Computed values

rutile titanium(IV) oxide, Mg_Ti, M_tot = 0 μ_B at q = 0, M_tot = 1 μ_B at q = -1, metastable state at q = -1 by DD-r²SCAN (remark: the same atoms are lower as another defect; one charge is never the lowest (negative U); depends on the cell's size; the host also self-traps holes; such barriers missed their lab check, and real ones can be far lower) → classical hole trapping barrier from configuration-coordinate potential energy curves, defect charge -1 before capture 1.32 eV
HfZrO4 [Pc], Zn on Hf's site, net spin 1 μB at charge -1 and 0 μB at charge -2 by HISS (remark: one charge is never the lowest (negative U); the host also self-traps holes; from an extrapolated curve; such barriers missed their lab check, and real ones can be far lower) → classical hole trapping barrier from configuration-coordinate potential energy curves, defect charge -2 before capture 0.00 eV
periclase (magnesium monoxide), Co_Mg, M_tot = 2 μ_B at q = +1, M_tot = 3 μ_B at q = 0, metastable state at q = +1 by DD-r²SCAN (remark: a lower electronic state was found; the carrier changes its orbital on the way; from an extrapolated curve; such barriers missed their lab check, and real ones can be far lower) → classical hole trapping barrier from configuration-coordinate potential energy curves, defect charge 0 before capture 0.06 eV
α-quartz silicon(IV) oxide [P3_221, no. 154], Mg_Si-F_O complex, overall spin moment 1 μB when the defect charge is +2, 0 μB when it is +1 by HISS (remark: it has rearranged away from the named sites; such barriers missed their lab check, and real ones can be far lower) → classical hole trapping barrier from configuration-coordinate potential energy curves, defect charge +1 before capture 0.04 eV, Marcus activation energy for hole capture by the defect in charge state +1 0.04 eV
tetragonal strontium titanium oxide, vanadium incorporated on the Ti sublattice, overall spin moment 1 μB when the defect charge is 0, 2 μB when it is -1 by HISS (remark: the carrier changes its orbital on the way; depends on the cell's size; may include a distortion of the host itself; such barriers missed their lab check, and real ones can be far lower) → classical activation energy for electron capture at charge 0, from the CC diagram 0.00 eV, Marcus barrier for conduction-band electron capture by the 0 charge state 0.00 eV, Marcus activation energy for hole capture by the defect in charge state -1 0.42 eV
diamond-cubic germanium [Fd-3m, no. 227], V_Ge-S_Ge complex, overall spin moment 0 μB when the defect charge is 0, 1 μB when it is -1 by HISS (remark: the spin is unsure; from an extrapolated curve; such barriers missed their lab check, and real ones can be far lower) → classical activation energy for electron capture at charge 0, from the CC diagram 0.56 eV
beta-gallia [C2/m, no. 12], O_i-H_i complex, overall spin moment 1 μB when the defect charge is +2, 0 μB when it is +1 by DD-r²SCAN (remark: the pair isn't bound at some charges; the host also self-traps holes; such barriers missed their lab check, and real ones can be far lower) → classical hole trapping barrier from configuration-coordinate potential energy curves, defect charge +1 before capture 0.00 eV, Marcus activation energy for hole capture by the defect in charge state +1 0.00 eV
β-trisilicon tetranitride [P6_3/m, no. 176], H_i-O_N complex, 3-coordinate N site, mean N–Si bond length 1.74 Å, spin-only moments 0 μB (charge -2) and 1 μB (charge -3), charge -2 in a higher-lying local minimum by DFT-HSE06 (remark: it has rearranged away from the named sites; one charge is never the lowest (negative U); the pair isn't bound at some charges; such barriers missed their lab check, and real ones can be far lower) → classical activation energy for electron capture at charge -2, from the CC diagram 0.24 eV